r2SCAN gives MgTiN2 (Pnma) a density of 3.64 g/cm³, an energy above competing phases of 36 meV/atom and a cohesive energy of 5.52 eV/atom.
r2SCAN+rVV10 gives lithium hexafluorotitanate (P42/mnm) a density of 3.13 g/cm³, an energy above competing phases of -59 meV/atom and a cohesive energy of 5.04 eV/atom.
r2SCAN+rVV10 gives Bi2S (P-3m1) a density of 8.34 g/cm³, an energy above competing phases of 40 meV/atom, a cohesive energy of 2.94 eV/atom and a states at Fermi level of 0.06 per eV per atom.
r2SCAN+rVV10 predicts that MoGa31Sb8As24 (Cm) has a density of 5.44 g/cm³, an energy above competing phases of 68 meV/atom, a cohesive energy of 3.37 eV/atom and a states at Fermi level of 0.01 per eV per atom.
r2SCAN+U gives La4MgMo2O12 (P-1) a density of 6.17 g/cm³ and an energy above competing phases of 47 meV/atom.
r2SCAN gives tritin tetraoxide (P42/mbc) a density of 5.94 g/cm³, an energy above competing phases of 32 meV/atom and a cohesive energy of 4.55 eV/atom.
r2SCAN+rVV10 predicts that hexagonal trisodium phosphide has a density of 1.83 g/cm³, an energy above competing phases of -176 meV/atom and a cohesive energy of 2.22 eV/atom. As measured, it has a density of 1.74 g/cm³ (hexagonal, calculated density).
r2SCAN gives V64Al31SnC32 (P-6m2) a density of 5.03 g/cm³, an energy above competing phases of 1 meV/atom, a cohesive energy of 5.72 eV/atom and a states at Fermi level of 0.58 per eV per atom.
r2SCAN+rVV10 gives In2BiSb (P-4m2) a density of 6.42 g/cm³, an energy above competing phases of 4 meV/atom, a cohesive energy of 2.78 eV/atom and a states at Fermi level of 0.00 per eV per atom.
LDA predicts that Ti2ZnC (P63/mmc) has a density of 5.53 g/cm³, an energy above competing phases of 73 meV/atom and a states at Fermi level of 0.69 per eV per atom.
r2SCAN+rVV10 predicts that La2Zr3O9 (C2/m) has a density of 5.60 g/cm³, an energy above competing phases of 109 meV/atom and a cohesive energy of 7.45 eV/atom.
r2SCAN+rVV10 gives CdInAsS (R3m) a density of 5.20 g/cm³, an energy above competing phases of 20 meV/atom and a cohesive energy of 3.08 eV/atom.
r2SCAN gives La3Pd3Cu2 (Cmcm) a density of 7.99 g/cm³, an energy above competing phases of 41 meV/atom, a cohesive energy of 4.59 eV/atom and a states at Fermi level of 0.54 per eV per atom.
r2SCAN+rVV10 gives Eu7Er8VTe16 (R-3m) a density of 7.79 g/cm³, an energy above competing phases of 72 meV/atom and a states at Fermi level of 0.54 per eV per atom.
r2SCAN predicts that Mg2ZnO3 (Immm) has a density of 4.75 g/cm³, an energy above competing phases of 30 meV/atom and a cohesive energy of 4.73 eV/atom.
r2SCAN gives Ti2CrPd (P4/mmm) a density of 7.18 g/cm³, an energy above competing phases of 31 meV/atom, a cohesive energy of 4.55 eV/atom and a states at Fermi level of 0.63 per eV per atom.
r2SCAN predicts that K2Ag4S3 (C2/m) has a density of 4.89 g/cm³, an energy above competing phases of -1 meV/atom and a cohesive energy of 3.05 eV/atom.
r2SCAN+rVV10 predicts that KWN2 (I-42d) has a density of 5.79 g/cm³, an energy above competing phases of 90 meV/atom, a cohesive energy of 5.28 eV/atom and a states at Fermi level of 0.45 per eV per atom.
r2SCAN gives CdZn2O3 (Cmc21) a density of 6.14 g/cm³, an energy above competing phases of 24 meV/atom and a cohesive energy of 3.55 eV/atom.
r2SCAN gives FeCo6Ga3 (P21/m) a density of 8.87 g/cm³, an energy above competing phases of 28 meV/atom, a cohesive energy of 4.30 eV/atom and a states at Fermi level of 0.27 per eV per atom.
r2SCAN predicts that Ti7MoN8 (Fm-3m) has a density of 5.91 g/cm³, an energy above competing phases of 29 meV/atom, a cohesive energy of 6.53 eV/atom and a states at Fermi level of 0.40 per eV per atom.
r2SCAN predicts that La2HfN3 (C2/c) has a density of 7.90 g/cm³, a cohesive energy of 6.35 eV/atom and a states at Fermi level of 0.118 per eV per atom.
r2SCAN+rVV10 gives oxalonitrile (Pbca) a density of 1.35 g/cm³, an energy above competing phases of 748 meV/atom and a cohesive energy of 5.53 eV/atom.
r2SCAN predicts that Fe5AlSi4 (R-3m) has a density of 6.74 g/cm³, a cohesive energy of 4.86 eV/atom and a states at Fermi level of 0.163 per eV per atom.
r2SCAN gives barium tritelluride (P-421m) a density of 5.97 g/cm³, an energy above competing phases of 6 meV/atom and a cohesive energy of 3.27 eV/atom.
r2SCAN+rVV10 gives SiAsS (P-1) a density of 3.22 g/cm³, an energy above competing phases of 67 meV/atom and a cohesive energy of 4.00 eV/atom.
r2SCAN predicts that La3CoZn (C2/m) has a density of 6.73 g/cm³, an energy above competing phases of 57 meV/atom, a cohesive energy of 3.71 eV/atom and a states at Fermi level of 0.68 per eV per atom.
r2SCAN+rVV10 predicts that AgIn2I3 (Pnma) has a density of 5.44 g/cm³, an energy above competing phases of 60 meV/atom and a cohesive energy of 2.53 eV/atom.
r2SCAN gives Pr2Ru3Ge5 (Ibam) a density of 8.58 g/cm³, an energy above competing phases of -7 meV/atom and a states at Fermi level of 0.16 per eV per atom.
r2SCAN+rVV10 gives Pb2BrCl3 (C2/m) a density of 5.14 g/cm³, an energy above competing phases of 81 meV/atom and a cohesive energy of 3.23 eV/atom.
r2SCAN gives TaPd4Au4 (I4/mmm) a density of 15.87 g/cm³, an energy above competing phases of 4 meV/atom, a cohesive energy of 4.49 eV/atom and a states at Fermi level of 0.31 per eV per atom.
r2SCAN predicts that Ta4CoBe (P4/mcc) has a density of 14.52 g/cm³, an energy above competing phases of 27 meV/atom, a cohesive energy of 6.88 eV/atom and a states at Fermi level of 0.85 per eV per atom.